First-principles data

Crystal; Symmetry; Case; Theory; Remark; Magnetic moment [μB per atom]
CdV2Br6; C2/m, #12; nanosheet, 2 layers; rVV10; not the ground state; 0.67